Computed values

Ba2SiTeSe3 in P21/m / HSE06 / computed smallest direct gap 2.725 eV
Cu3AgTiTe4 in I222, biaxially strained by -2.4% in the (001) plane / ωB97X / computed smallest direct gap 5.678 eV